First-principles data

1. Y$_{10}$Sn$_{3}$As$_{3}$ (P-62m, no. 189), neutral V$_\text{As}$, 32-atom cell: hybrid DFT (HSE06) density of electronic states g(E) within roughly 0.4 eV on either side of the Fermi level 0.621 states/eV per atom
2. 4H-SiC (P63mc), Ni substituting for Si (site 1 of 2), 25% Ni: WC computed energy of the lowest unoccupied state relative to the highest occupied state 0.000 eV
3. Ga$_{3}$AlAs$_{2}$Sb$_{2}$ (P1, no. 1), neutral H$_\text{i}$, 32-atom cell, from the pure elements: DFT (PBEsol) defect formation energy 1.18 eV
4. Zr4PdAg (P4/mmm): SevenNet-l3i5 (machine-learned potential) (remark: without LO-TO splitting) highest-frequency Γ mode without LO–TO splitting 184 cm⁻¹
5. Y$_{3}$ZnGa$_{2}$(10-10) (P-3m1, no. 164), 4.3 Å film: hybrid DFT (HSE06) computed band gap 0.00 eV
6. Hf$_{2}$ZrTaS$_{8}$ (Cm, no. 8), As$_\text{S}$ (site 6 of 8), 1 in 16: PET-OMat-S (machine-learned potential) (remark: doubtful: it includes the strain energy of another functional's geometry) substitutional energy 1.81 eV
7. CaPd$_{2}$Au$_{4}$ (I4/mmm, no. 139): PET-MAD-S 1.6 (machine-learned potential) lowest optical phonon frequency at Γ (imaginary shown as negative) 42.59 cm⁻¹
8. TaRu$_{2}$Fe (Fm-3m, no. 225): DFT (r2SCAN) computed band gap 0.00 eV
9. Ag$_{2}$HgGeSSe$_{3}$(010) (Cm, no. 8), 4.1 Å film: DFT (PBEsol) computed band gap 1.78 eV
10. Rh$_{2}$CuSi (P4/mmm, no. 123), neutral Si$_\text{Cu}$, 32-atom cell: DFT (PBEsol) density of electronic states g(E) within roughly 0.4 eV on either side of the Fermi level 0.337 states/eV per atom
11. W$_{2}$IrPt (P4/mmm, no. 123): hybrid DFT (HSE06) (remark: doubtful: it includes the strain energy of another functional's geometry) ΔH$_{f}$ -0.27 eV per atom
12. CaLaZnIn(110) (F-43m, no. 216), 8.0 Å film: vdW-DF3-opt1 electron work function 3.56 eV
13. BaCu4P2 (C2/m), (110) surface, 3.8 Å film: hybrid DFT (HSE06) (remark: doubtful: it includes the strain energy of another functional's geometry) surface energy per unit area 0.79 J m-2
14. NaFeS2O8 (C2/m), neutral H interstitial, 36-atom cell: hybrid DFT (HSE06) (remark: not the ground state) computed largest energy gap near the Fermi level 2.483 eV, computed energy of the lowest unoccupied state relative to the highest occupied state 0.176 eV, total magnetic moment per cell 14 μB, highest spin moment of any atom 4.174 μB
15. SrCaTi$_{2}$O$_{6}$(100) (I-42m, no. 121), 10.8 Å film: hybrid DFT (HSE06) computed minimum direct energy gap 4.081 eV
16. ordered CdS$_{0.75}$Se$_{0.25}$(110) (Pmn2$_{1}$, no. 31), 10.9 Å film: HISS CBM depth below vacuum 3.99 eV
17. TaCo2Ni (P4/mmm), neutral Ta vacancy, 32-atom cell: DFT (r2SCAN) density of electronic states g(E) within roughly 0.4 eV on either side of the Fermi level 0.533 states/eV per atom, spin polarisation near the Fermi level -77.61 %, total magnetic moment per cell 11.43 μB, highest spin moment of any atom 1.173 μB
18. MgSc$_{2}$B$_{6}$, (10-10)-oriented slab, about 14 Å thick ({11-20} on the underlying hexagonal axes), with Zr for the outermost Sc: hybrid DFT (HSE06) density of electronic states g(E) within roughly 0.2 eV on either side of the Fermi level 0.181 states/eV per atom
19. Cr$_{2}$Rh$_{5}$ (C2/c, no. 15): r2SCAN+rVV10 density of electronic states g(E) within roughly 0.4 eV on either side of the Fermi level 1.068 states/eV per atom
20. Zr$_{4}$Cu$_{3}$AuAlGa$_{3}$ (R3m, no. 160): DFT (PBEsol) cell volume per atom 18.1 Å^3/atom
21. ordered AlP$_{0.25}$As$_{0.75}$ (P3m1, no. 156): DFT (LDA) electron effective mass m* 0.37 m_0
22. FePt$_{3}$ (P4/mmm, no. 123): DFT (PBEsol) density of electronic states g(E) within roughly 0.4 eV on either side of the Fermi level 0.930 states/eV per atom, highest spin moment of any atom 3.296 μB; vs expt.: FePt3 (Cu3Au type, Pm-3m): ordered moment = 3.3 μB (for Fe, atomically ordered, neutron diffraction)
23. SrCa$_{5}$Ir$_{2}$O$_{12}$ (P1, no. 1): DFT (r2SCAN) (remark: doubtful) electron effective mass m* 1.41 m_0
24. Zr$_{4}$BTe$_{4}$ (C2/m, no. 12): DFT (PBEsol) computed band gap 0.00 eV